the bcc V/bcc W interface with both crystals (110)-oriented, V below (bottom layer named first, 9:8 surface-cell coincidence, residual strain ≤ 0.1%, close-packed rows at 19° to those of the preceding crystal) was studied in DFT-r2SCAN (remark: this method missed its lab check; an idealized interface), where its work of adhesion (between the lower V and the upper W) equals 5.43 J/m².